Computed values

β-Ga2O3 (C2/m), Bi on Ga's site, in its lowest form at each charge
functional: DD-r²SCAN
remark: not checked against measurements
Ω_rel at q = 0: 16.7 Å³
strain derivative of the formation energy in charge state 0 under tensile biaxial strain in the (001) plane: -318 meV/%
dE_f/dε (uniaxial stress ∥ [100], tensile ε > 0, q = 0): -63 meV/%

monoclinic hafnium oxide (P2₁/c), O-site C next to a H interstitial defect, ground-state configuration in each charge state
functional: DD-r²SCAN
remark: not checked against measurements
relaxation volume for q = -1, E_F at the VBM: 7.7 Å³
Ω_rel for q = -1 with E_F at the conduction-band minimum: 6.4 Å³
formation energy shift per percent of tensile biaxial (001) strain, q = -1, at E_F = E_V: -97 meV/%
strain derivative of the defect formation energy under uniaxial tension along [100], charge state -1, Fermi level at the VBM: -64 meV/%

α-alumina, O-site As, ground-state configuration in each charge state
functional: DFT (r2SCAN)
remark: not checked against measurements
Ω_rel at q = 0: 19.8 Å³

beta-silicon nitride, Si-site Ta, ground-state configuration in each charge state
functional: DD-r²SCAN
remark: not checked against measurements
relaxation volume for q = +1, E_F at the VBM: 9.2 Å³
Ω_rel for q = +1 with E_F at the conduction-band minimum: 11.4 Å³
formation energy shift per percent of tensile biaxial (001) strain, q = +1, at E_F = E_V: -199 meV/%
dE_f/dε for uniaxial stress ∥ [100] (ε > 0 in tension, q = +1, E_F = E_VBM, min. over orientations): -98 meV/%
max ∂E_form/∂ε for [100] uniaxial stress, tension positive, maximum taken over orientations, charge state q = +1, ε_F = VBM: -29 meV/%

monoclinic IGZO (InGaZnO₄) (P2/m), In-site Sn next to a vacant Zn site, chemically ordered cations, lowest-energy relaxed structure in each charge state
functional: hybrid DFT (HSE06)
remark: not checked against measurements
relaxation volume for q = -1, E_F at the VBM: -2.8 Å³
Ω_rel for q = -1 with E_F at the conduction-band minimum: -6.5 Å³
formation energy shift per percent of tensile biaxial (001) strain, q = -1, at E_F = E_V: -36 meV/%
strain derivative of the defect formation energy under uniaxial tension along [100], charge state -1, Fermi level at the VBM: -10 meV/%

α-quartz silica (P3₂21), H interstitial defect, ground-state configuration in each charge state
functional: DD-r²SCAN
remark: not checked against measurements
relaxation volume for q = -1, E_F at the VBM: 18.0 Å³
Ω_rel for q = -1 with E_F at the conduction-band minimum: -2.7 Å³
formation energy shift per percent of tensile biaxial (001) strain, q = -1, at E_F = E_V: -70 meV/%
dE_f/dε for uniaxial stress ∥ [100] (ε > 0 in tension, q = -1, E_F = E_VBM, min. over orientations): -64 meV/%
max ∂E_form/∂ε for [100] uniaxial stress, tension positive, maximum taken over orientations, charge state q = -1, ε_F = VBM: -9 meV/%

cubic silicon (Si) (Fd-3m), Hf_Si at the (111) extrinsic stacking fault, charge state 0
functional: r²SCAN (VASP)
ΔV_rel at a site remote from the fault plane: 14.6 Å³

gallium arsenide (GaAs), As-on-Ga antisite defect next to a vacant Ga site, ground-state configuration in each charge state
functional: DFT (r2SCAN)
Ω_rel at q = 0: -12.7 Å³
lowest (most negative or least positive) strain derivative of the formation energy among defect orientations, (001) biaxial tension, q = 0: 53 meV/%
largest (most positive or least negative) strain derivative of the formation energy among defect orientations, (001) biaxial tension, q = 0: 81 meV/%
strain sensitivity of the defect formation energy under [110] uniaxial tensile stress, signed minimum over orientations (q = 0): 4 meV/%
dE_f/dε for uniaxial stress ∥ [110] (ε > 0 in tension, q = 0, max. over orientations): 66 meV/%